Simulation summary

- cubic NbTi$_{3}$C$_{4}$ in No. 221: DFT-r2SCAN root-mean-square Fermi velocity 6.64 10⁵ m/s, plasma frequency along a 5.03 eV, plasma frequency along b 5.03 eV, plasma frequency along c 5.03 eV
- LiHfSe2 in P-3m1: DFT-r2SCAN root-mean-square Fermi velocity 6.37 10⁵ m/s, plasma frequency along a 5.09 eV, plasma frequency along b 5.09 eV, plasma frequency along c 1.76 eV
- trigonal Ga$_{3}$Cu$_{2}$ in No. 164: DFT-r2SCAN root-mean-square Fermi velocity 10.21 10⁵ m/s, plasma frequency along a 8.00 eV, plasma frequency along b 8.00 eV, plasma frequency along c 7.44 eV
- VPd in P4/mmm: DFT-r2SCAN root-mean-square Fermi velocity 3.18 10⁵ m/s, plasma frequency along a 4.56 eV, plasma frequency along b 4.56 eV, plasma frequency along c 4.49 eV
- Li3Ni4Cu in Pmna: DFT-r2SCAN root-mean-square Fermi velocity 3.05 10⁵ m/s, plasma frequency along a 4.23 eV, plasma frequency along b 3.09 eV, plasma frequency along c 3.55 eV
- cubic NiRe$_{3}$Ti$_{4}$ in No. 229: DFT-r2SCAN root-mean-square Fermi velocity 4.20 10⁵ m/s, plasma frequency along a 5.01 eV, plasma frequency along b 5.01 eV, plasma frequency along c 5.01 eV
- rhombohedral ZnPdLi$_{5}$ in No. 160: DFT-r2SCAN root-mean-square Fermi velocity 7.38 10⁵ m/s, plasma frequency along a 5.48 eV, plasma frequency along b 5.48 eV, plasma frequency along c 6.09 eV
- tetragonal Ru$_{3}$Si in No. 123: DFT-r2SCAN root-mean-square Fermi velocity 5.28 10⁵ m/s, plasma frequency along a 6.28 eV, plasma frequency along b 6.28 eV, plasma frequency along c 4.93 eV
- trigonal Re$_{2}$N in No. 162: DFT-r2SCAN root-mean-square Fermi velocity 5.02 10⁵ m/s, plasma frequency along a 4.99 eV, plasma frequency along b 4.99 eV, plasma frequency along c 5.36 eV
- orthorhombic Al$_{4}$RhSr in No. 51: DFT-r2SCAN root-mean-square Fermi velocity 6.48 10⁵ m/s, plasma frequency along a 4.02 eV, plasma frequency along b 4.54 eV, plasma frequency along c 3.24 eV
- orthorhombic Y$_{3}$Te$_{2}$ in No. 62: DFT-r2SCAN root-mean-square Fermi velocity 3.26 10⁵ m/s, plasma frequency along a 1.38 eV, plasma frequency along b 2.54 eV, plasma frequency along c 1.53 eV
- rhombohedral Y$_{2}$AsS in No. 166: DFT-r2SCAN root-mean-square Fermi velocity 8.38 10⁵ m/s, plasma frequency along a 4.73 eV, plasma frequency along b 4.73 eV, plasma frequency along c 5.30 eV
- triclinic AlAu$_{4}$Cu$_{5}$ in No. 2: DFT-r2SCAN root-mean-square Fermi velocity 10.25 10⁵ m/s, plasma frequency along a 7.78 eV, plasma frequency along b 6.96 eV, plasma frequency along c 7.17 eV
- Pd4Si in Cmmm: DFT-r2SCAN root-mean-square Fermi velocity 6.85 10⁵ m/s, plasma frequency along a 6.08 eV, plasma frequency along b 5.34 eV, plasma frequency along c 4.62 eV
- orthorhombic ZnCu$_{4}$Pt$_{3}$ in No. 71: DFT-r2SCAN root-mean-square Fermi velocity 6.18 10⁵ m/s, plasma frequency along a 5.68 eV, plasma frequency along b 4.46 eV, plasma frequency along c 4.82 eV
- rhombohedral Sn$_{2}$NaAs$_{2}$ in No. 166: DFT-r2SCAN root-mean-square Fermi velocity 4.72 10⁵ m/s, plasma frequency along a 2.99 eV, plasma frequency along b 2.99 eV, plasma frequency along c 1.93 eV, mean plasma frequency within the layers in r2SCAN 2.99 eV
- hexagonal AlY$_{4}$N$_{3}$ in No. 194: DFT-r2SCAN root-mean-square Fermi velocity 5.61 10⁵ m/s, plasma frequency along a 4.17 eV, plasma frequency along b 4.17 eV, plasma frequency along c 1.03 eV
- SrPtGe2 in Cmcm: DFT-r2SCAN root-mean-square Fermi velocity 6.87 10⁵ m/s, plasma frequency along a 4.78 eV, plasma frequency along b 3.70 eV, plasma frequency along c 4.60 eV
- orthorhombic InCd$_{3}$Rb$_{2}$ in No. 51: DFT-r2SCAN root-mean-square Fermi velocity 5.80 10⁵ m/s, plasma frequency along a 3.66 eV, plasma frequency along b 2.90 eV, plasma frequency along c 3.02 eV
- cubic GaSc in No. 221: DFT-r2SCAN root-mean-square Fermi velocity 5.10 10⁵ m/s, plasma frequency along a 3.82 eV, plasma frequency along b 3.82 eV, plasma frequency along c 3.82 eV
- BaCo2Ge2 in I4/mmm: DFT-r2SCAN root-mean-square Fermi velocity 3.91 10⁵ m/s, plasma frequency along a 2.01 eV, plasma frequency along b 2.01 eV, plasma frequency along c 3.01 eV
- Ti5BSb3 in P63/mcm: DFT-r2SCAN root-mean-square Fermi velocity 2.93 10⁵ m/s, plasma frequency along a 2.09 eV, plasma frequency along b 2.09 eV, plasma frequency along c 2.32 eV
- orthorhombic Bi$_{2}$O$_{5}$B in No. 36: DFT-r2SCAN root-mean-square Fermi velocity 2.91 10⁵ m/s, plasma frequency along a 1.95 eV, plasma frequency along b 2.98 eV, plasma frequency along c 1.23 eV
- rhombohedral Al$_{4}$Zr$_{2}$C$_{5}$ in No. 166: DFT-r2SCAN root-mean-square Fermi velocity 3.71 10⁵ m/s, plasma frequency along a 2.74 eV, plasma frequency along b 2.74 eV, plasma frequency along c 1.07 eV
- D022-TiGa3 in I4/mmm: DFT-r2SCAN root-mean-square Fermi velocity 6.49 10⁵ m/s, plasma frequency along a 4.98 eV, plasma frequency along b 4.98 eV, plasma frequency along c 4.49 eV
- monoclinic GaSr$_{2}$ in No. 12: DFT-r2SCAN root-mean-square Fermi velocity 2.94 10⁵ m/s, plasma frequency along a 2.18 eV, plasma frequency along b 2.38 eV, plasma frequency along c 1.67 eV, difference between the highest and the lowest plasma frequency in r2SCAN 0.72 eV
- tetragonal In$_{2}$Sr$_{4}$N in No. 141: DFT-r2SCAN root-mean-square Fermi velocity 3.20 10⁵ m/s, plasma frequency along a 2.40 eV, plasma frequency along b 2.40 eV, plasma frequency along c 1.07 eV
- cubic In$_{3}$S$_{4}$ in No. 227: DFT-r2SCAN root-mean-square Fermi velocity 6.01 10⁵ m/s, plasma frequency along a 3.55 eV, plasma frequency along b 3.55 eV, plasma frequency along c 3.55 eV
- Nb2Ru3Zn in P-3m1: DFT-r2SCAN root-mean-square Fermi velocity 4.30 10⁵ m/s, plasma frequency along a 2.34 eV, plasma frequency along b 2.34 eV, plasma frequency along c 2.45 eV
- tetragonal InIr$_{2}$B$_{2}$ in No. 139: DFT-r2SCAN root-mean-square Fermi velocity 3.74 10⁵ m/s, plasma frequency along a 3.30 eV, plasma frequency along b 3.30 eV, plasma frequency along c 2.94 eV
- tetragonal AuTa$_{2}$ in No. 136: DFT-r2SCAN root-mean-square Fermi velocity 2.35 10⁵ m/s, plasma frequency along a 1.83 eV, plasma frequency along b 1.83 eV, plasma frequency along c 3.61 eV
- Hf4TiN4 in I4/m: DFT-r2SCAN root-mean-square Fermi velocity 3.93 10⁵ m/s, plasma frequency along a 3.97 eV, plasma frequency along b 3.97 eV, plasma frequency along c 2.80 eV